DFT results

[HSE06] α-quartz O2Si (space group P3_221, #154), fluorine–fluorine defect pair (F(i)–F(i)), charge -1, spin 1/2, about C1 symmetry, nucleus: F with 1 Si at 1.66 Å, part of the defect, 3.49 Å from the atom with the most spin (remark: this charge is never the stable one; HSE06, which gave the structure, may spread the hole too far): net spin within the atom's Voronoi cell = 0.009 electrons, p-orbital spin population in the atom's PAW sphere = 0.009 electrons
[r²SCAN] low-density a-InGaZnO4 (ρ = 4.75 g/cm³), In atom (bonded to 5 O and 1 H; to 6 O without the defect; 2.30 Å from the defect) at an O vacancy holding one H (charge -1; as H on metal; the missing O was bonded to 1 In, 2 Ga and 1 Zn; nearest metals Ga at 1.9 Å, Ga at 2.2 Å, In at 2.3 Å, Ga at 2.9 Å and Zn at 3.0 Å) (remark: such values missed their lab check, which had only other elements; a learned potential made the glass; metals trap two of the electrons, and in HSE06 such forms are almost never as stable as charge +1): quadrupole coupling constant C_Q of ¹¹⁵In = -218 MHz, electric field gradient asymmetry parameter = 0.81